1. hafnon (hafnium silicate), N_O-Si_Hf associate, charge 0, Cs symmetry, local vibrational mode: the 3rd highest of 3, mostly of atoms other than the defect's Si and N, in a phonon gap: r2SCAN (remark: may depend on the cell's size and k-points; may lie within the host's longitudinal optical band) fraction of the mode's kinetic energy on one Si atom 2.62 Å from the defect Si atom 0.24, fraction of the mode's kinetic energy on one O atom 1.86 Å from the defect Si atom 0.15, fraction of the mode's kinetic energy on one O atom 1.89 Å from the defect Si atom 0.12, fraction of the mode's kinetic energy on a nearby O atom (larger contribution of 2 such atoms) 0.10, fractional contribution of a nearby oxygen atom to the kinetic energy of the mode (lesser of 2 such contributions) 0.10, kinetic energy distribution (KED) fraction for the Si atom in the defect 0.05
2. amorphous-phase TiSi2O6, one NO molecule, at one cell's bottleneck, in a ring of 3 Ti, 4 Si and 7 O atoms, centred 2.12 Å from the nearest atom of the undisturbed glass, closest contact O to O 2.47 Å: PBE0-D3(BJ) on r²SCAN+rVV10 geometries (remark: not checked against measurements; a learned potential made the glass; the search can miss sites where the gas takes an electron or reacts; the top is approximate, as no saddle converged) overall permeation barrier along the optimal minimum-energy path (MEP) through the glass, referenced to the isolated gas species 0.92 eV, diffusion barrier (highest point on the lowest-barrier path through the glass, relative to the lowest-energy site) 1.19 eV
3. ordered Hf0.5Zr0.5O2 (space group Pc), W_Hf-O_i associate, polar orthorhombic phase, Hf and Zr in alternate (001) planes, charge -2, spin 1, about C1 symmetry, nucleus: O with 3 Zr at 2.07 to 2.87 Å, 1 Hf at 2.08 Å and 2 O at 2.29 to 2.37 Å, part of the defect, 3.17 Å from the atom with the most spin: HSE06 ¹⁷O hyperfine coupling (Axx + Ayy + Azz)/3 0.19 MHz, axial component of the ¹⁷O hyperfine tensor, (A∥ − A_iso)/2 -0.26 MHz, ¹⁷O quadrupolar coupling constant CQ 1.79 MHz, ηQ 0.88, atomic spin population (Voronoi partitioning) 0.005 electrons, PAW-sphere p spin population of the atom 0.001 electrons
4. o-hafnium oxide (space group Pca21), W_Hf center, charge 0, spin 1, about C1 symmetry, nucleus: W with 7 O at 2.04 to 2.25 Å, part of the defect and with the most spin: PBEsol on HSE06 geometries (remark: transition-metal guests' couplings missed their lab check; the electron may be partly the host's own; the orbital term is left out, and may be large; the isotropic part lacks core polarization) axial part b of the tungsten-183 hyperfine interaction (A∥ = a_iso + 2b) 8.75 MHz
5. Si(100) 2×1 with both atoms of every dimer bearing one Br, etch step (*Si)2(*SiBr)SiBr + H(g) → (*Si)(*SiBr)SiHBr + *Si• (H• breaking the Si-Si back bond), 1.18 nm² surface cell: r²SCAN+rVV10 length of the Si–H bond formed in the reaction, in the product geometry 1.49 Å
6. alpha-quartz SiO2 (space group P3221), Hf on Si's site next to interstitial O, in its lowest form at each charge: r2SCAN (remark: not checked against measurements) lowest eigenvalue of the elastic dipole tensor in charge state 0 (positive for lattice expansion) 2.3 eV, P2 (q = 0), elastic dipole tensor eigenvalue with P1 ≤ P2 ≤ P3 (positive for expansion) 8.4 eV, highest principal component of the elastic dipole tensor, P_max (charge state 0, positive for expansion of the host) 10.2 eV
7. ruthenium monosilicide (space group Pm-3m), Rh diffusion by exchange with a vacancy, substitutional on the Si site, paired with V_Si: r2SCAN (remark: this method missed its lab check; an upper bound) activation energy of diffusion at a fixed vacancy concentration 2.30 eV
8. clean (100) surface of germanium with p(2×2) ordering of buckled dimers, Cl atom (bonded to Ta; Cl-Ta 2.33 Å; one of 3 alike) of intact adsorbed TaCl5, at a coverage of 0.78/nm²: r²SCAN on r²SCAN+rVV10 geometries (remark: less sure, as electrons probably drifted into a level that the hole pulls down) net Bader charge of the core-ionized chlorine atom, core-hole charge included 0.04 e, adsorbate Bader electron gain in the core-hole state (overstates charge transfer) 0.29
9. decomposition of adsorbed TaI5 to adsorbed TaI4 and adsorbed I on aluminum-terminated Al3Ta(110) with 17.2 preadsorbed aluminum atoms per square nanometer, surface cell area 1.4 nm²: harmonic transition-state theory on RPBE//rev-vdW-DF2 (remark: the surface itself rearranges; may be too fast, as any rise to the separated fragments isn't counted) base-10 logarithm of the forward reaction rate constant in s⁻¹ at 200 °C 11.0, base-10 logarithm of the forward reaction rate constant in s⁻¹ at 300 °C 11.2, base-10 logarithm of the forward reaction rate constant in s⁻¹ at 400 °C 11.4
10. 4H-silicon carbide (space group P63mc), B_C-Mg_Si associate, 4H polytype, charge -1, on the C site with 4 Si at 1.89 Å and the Si site with 4 C at 1.89 to 1.90 Å, atom: Mg with 3 C at 2.05 to 2.06 Å and 1 B at 2.31 Å, part of the defect: HSE06 ΔSCF on r²SCAN geometries (remark: such values missed their lab check, which had only other elements; the frozen core may make Mg's shifts 10 to 20% too large) ΔEB(Mg 2p) relative to Mg_Si (q = -2) 1.26 eV
11. layered hexagonal (held flat) Al0.67Sc0.33N with Y on 16.7% of the cation sites, clamped to the wurtzite phase's (0001) plane at -1% biaxial strain, one quasi-random Al24Sc16Y8N48 cell: PBEsol (remark: not checked against measurements) cell length a 3.379 Å, c-axis lattice constant 4.612 Å
12. the aqueous reaction S(O)2(OH)(OOH) + SiF2(OH)(CH2SiH3) → H2SO4 + SiF2(OH)(OCH2SiH3), undissociated molecules at 1 mol/L in pure water, no explicit solvent: LC-ωPBE-D3(BJ)/SMD//B3LYP-D4 (remark: checked against only a few measurements) reaction free energy at 25 °C -318.4 kJ mol⁻¹
13. Rh(EtCp)(cod) adsorbed on Rh(111) precovered with 7.6 O per nm², 1.57 nm² cell, cod: 1,5-cyclooctadiene: RPBE//rev-vdW-DF2 (remark: the same calculation in rev-vdW-DF2 missed its lab check on clean surfaces; includes a transfer of charge that depends on the cell, and is probably overstated; the layer has a lower arrangement that the search missed; the search may have missed a lower arrangement of the layer; it binds differently on the clean surface) adsorption energy difference from the bare surface (positive if weaker) -0.27 eV
14. a-GaZnO (Ga:Zn = 1:2), O atom (bonded to 2 Ga and 1 Zn; 2.65 Å from the defect) at interstitial H (charge -1; as a hydroxyl; nearest metals Zn at 2.5 Å, Ga at 2.5 Å, Zn at 2.6 Å, Ga at 2.7 Å and Zn at 2.8 Å): r2SCAN (remark: such values missed their lab check; a learned potential made the glass; it may ionize in a larger cell; metals trap two of the electrons, and in HSE06 such forms are almost never as stable as charge +1) oxygen-17 quadrupolar coupling C_Q 4.95 MHz, asymmetry parameter η of the electric field gradient tensor 0.24
15. monoclinic gallium oxide, Li_Ga-Zr_Ga associate, charge 0, spin 1/2, on the Ga site with 4 O at a mean 1.84 Å and the Ga site with 6 O at a mean 2.00 Å, about C1 symmetry, nucleus: O with 3 Ga at 1.85 to 2.00 Å, 2.49 Å from the atom with the most spin: r²SCAN on HSE06 geometries ¹⁷O quadrupolar coupling constant CQ 2.60 MHz, atomic spin population (Voronoi partitioning) 0.169 electrons
16. amorphous In-Ga-Zn oxide (In:Ga:Zn = 10:1:1), O atom (bonded to 2 In and 1 Ga; 2.94 Å from the defect) at interstitial H (charge -1; as a hydroxyl; nearest metals Ga at 2.7 Å, Zn at 2.7 Å, In at 2.8 Å, In at 3.0 Å and In at 3.2 Å): HSE06 on r²SCAN geometries (remark: such values missed their lab check; a learned potential made the glass; it may ionize in a larger cell; metals trap two of the electrons, and in HSE06 such forms are almost never as stable as charge +1; includes a lasting rearrangement of the glass) oxygen-17 quadrupolar coupling C_Q 5.34 MHz
17. α-Al2O3 (space group R-3c), Zn on Al's site next to a vacancy of Al, charge -1, spin 3/2, about C1 symmetry, nucleus: O with 2 Al at 1.85 to 1.91 Å and 1 Zn at 2.14 Å, 3.12 Å from the atom with the most spin: HSE06 (remark: the ground state is unsure) PAW-sphere p spin population of the atom 0.625 electrons
18. NH2O⁻ attack on a GeH(OH)2-SiH3 cluster representing SiGe with Ge–Si bond rupture in aqueous medium, associative attack at 1 molar etchant, with 3 more water molecules included explicitly: PBE0-D3(BJ)/SMD//B3LYP-D4 (remark: this method missed its lab check) ΔGRC relative to isolated reactants (T = 25 °C) -4.6 kJ mol⁻¹, activation free energy ΔG‡ from the isolated reactants to TS1 at 25 °C (H transfer with formation of the Ge-O bond) 18.6 kJ mol⁻¹, ΔG for forming the first intermediate, an adduct, from the separate reactants at 25 °C 12.9 kJ mol⁻¹, Gibbs energy of the Ge–Si cleavage transition state (TS2) at 25 °C measured from the reactants at infinite separation 87.2 kJ mol⁻¹, second-intermediate free energy referenced to the free reactants (bond broken, entering group bonded to the centre, 25 °C) 66.3 kJ mol⁻¹, G(TS3, H transfer) − G(isolated reactants) at 25 °C 76.1 kJ mol⁻¹
19. N_O-H complex near the a-Al2O3/a-InGaZnO4 interface, 6.5 Å into the a-InGaZnO4 from interface 1: TASK (remark: one site in one model; a metastable level in HSE06; the glass itself may hold the carrier; the passivant doesn't stay bonded at the defect; includes a wider rearrangement of the stack; the same calculation in HSE06 missed its lab check) Fermi level above the amorphous InGaZnO4 VBM at which charge states +2 and +1 have equal formation energy 1.86 eV
20. excess Mg atom in non-crystalline Ru72B28, initial guess: largest voids, structure relaxed, mean across sites: RPBE on r²SCAN geometries (remark: not checked against measurements; a learned potential made the glass; other atoms move most in some hops) saddle-point solution energy of the lowest-barrier hop vs. bulk Mg 2.68 eV
21. thermal ALD process for MoSi2 with a Mo(C6H6)2 dose, then a SiH3N(CH3)2 dose, on Mo/Si-terminated tetragonal MoSi2(110), doses: 10 Pa for 2 s then 100 Pa for 10 s, with 5 s purges: a mean-field microkinetic model on optB88-vdW//rev-vdW-DF2 (worse than guessing on published processes) (remark: this model missed its lab check; the model has no sink for the precursor's carbon, so any that stays limits growth; no growth of MoSi2, with solid SiC favoured; that may be false, as this functional puts deposition too far uphill) net GPC (Mo, 100 °C) 0.00 atoms/nm², net GPC (Si, 100 °C) 0.00 atoms/nm²
22. scission of the Si-O bond of SiF3-OSi(CH3)3 by water in aqueous medium, with SiF3-OSi(CH3)3 a cluster model of a silylated oxide or low-k film, pure water, 3 explicit water molecules added, via the associative pathway: ωB97M-V/C-PCM//B3LYP-D4 (remark: this method missed its lab check) overall free-energy barrier ΔG‡ (25 °C, largest climb from the reactants or any earlier minimum) 46.6 kJ mol⁻¹, lg(k/s⁻¹) per bond from Eyring theory in pure H2O at 25 °C 4.6
23. wurtzite gallium nitride (space group P63mc), Cd_Ga-Ge_Ga associate, most stable geometry for each charge state: DD-r²SCAN (remark: not checked against measurements) lowest eigenvalue of the elastic dipole tensor in charge state 0 (positive for lattice expansion) 8.6 eV, P2 (q = 0), elastic dipole tensor eigenvalue with P1 ≤ P2 ≤ P3 (positive for expansion) 9.0 eV, highest principal component of the elastic dipole tensor, P_max (charge state 0, positive for expansion of the host) 10.1 eV
24. wurtzite aluminum nitride, Al_i center, spin state with total moment 0 μB for defect charge +1 and 1 μB for defect charge 0: HSE06 (remark: such barriers missed their lab check, and real ones can be far lower) classical electron trapping barrier from configuration-coordinate potential energy curves, defect charge +1 before capture 0.04 eV, nonradiative electron capture barrier in the Marcus approximation, charge state +1 before capture 0.04 eV
25. atomic N adsorbed on GaAs(100)-(2×2), ending in As dimers with one H each, coverage 0.78 per nm², reacted: NH (with H from the surface, on As and Ga): ωB97M-V//r²SCAN+rVV10 (remark: not checked against measurements; other products may be lower) energy of reactive adsorption from the gas phase, negative for exothermic adsorption -4.41 eV
26. CH3CH2I(a) → CH3CHI(a) + H(a) on the Mo(110) surface with a preadsorbed iodine density of 5.3 atoms/nm², surface cell area 1.12 nm²: rev-vdW-DF2 (remark: this method missed its lab check on clean surfaces' barriers; the barrier may be too high, as the path starts above the reactants' lowest state; the layer rearranges into a higher form than its reference, and a lower one may exist) reaction barrier measured from the adsorbed reactant 1.18 eV, apparent activation barrier, referenced to the gas-phase reactant 0.41 eV
27. amorphous As2Se3, one N2 molecule, at one cell's lowest site, centred 2.8 Å from the nearest atom of the undisturbed glass, closest contact N to As 3.12 Å, at rest: r²SCAN+rVV10 (remark: a learned potential made the glass) QTAIM charge of the molecule -0.07 e, intramolecular bond distance 1.114 Å, displacement of the most displaced atom of the amorphous host 1.42 Å, deformation energy of the glass 0.11 eV
28. [VO2(C2H5NO2)2(H2O)]+ in water, trigonal bipyramidal, singlet, ligand bound by 2 carboxyl O, protonated at amine N ×2; ligand, in any protonation state: glycinate: ωB97M-V/SMD//B3LYP-D4 with no outer waters ε_HOMO -10.741 eV, E_LUMO (possibly a diffuse state) -0.256 eV, Gibbs energy of solvation in a continuum solvent -473.9 kJ mol⁻¹, dipole moment about the center of mass 30.24 D
29. H3PO4-induced splitting of the Si–N bond in a water-solvated silicon nitride cluster (Si(NHSiH3)F2-NHSiH3), associative attack at 1 molar etchant, with 3 more water molecules included explicitly: ωB97M-V/SMD//B3LYP-D4 (remark: this method missed its lab check) electronic energy ΔE of the first intermediate (an adduct) with the separated reactants as zero -39.8 kJ mol⁻¹
30. Al7BN8 (space group Cm), Pb_B center, chemically ordered alloy: r²SCAN with HSE06 band edges (remark: spin-orbit coupling matters here, and is left out; a charge may not be stable; the host's gap may be too narrow; this method missed its lab check) (0/+) defect level above the top of the valence band 2.78 eV, (0/+) defect level below the bottom of the conduction band 2.30 eV, (−/0) defect level above the top of the valence band 2.95 eV, (−/0) defect level below the bottom of the conduction band 2.14 eV
31. ordered ZnSe0.25S0.75 (space group P-43m), Ti_Zn center, chemically ordered alloy: r²SCAN with HSE06 band edges (remark: this method missed its lab check on levels) no-phonon line energy for hole trapping by the defect in charge state 0 1.80 eV, relaxation energy for hole capture in charge state 0 0.37 eV, mean phonon energy ħω for hole capture at q = 0 34 meV, lower bound on the Huang–Rhys factor S for hole capture in charge state 0 11.0, classical barrier height Eb for nonradiative h⁺ capture at q = 0 1.39 eV, spectral width of the emission at T = 300 K (h⁺ capture, initial q = 0) 0.35 eV
32. reaction Hf(CH3O)(MeCp)2(CH3)* → Hf(CH3O)(MeCp)2* + CH3* on Si-terminated HfSi(210) (axes b < c < a): optB88-vdW//rev-vdW-DF2 (remark: the same calculation in rev-vdW-DF2 missed its lab check) reaction barrier measured from the adsorbed reactant 0.63 eV, apparent activation barrier, referenced to the gas-phase reactant -1.42 eV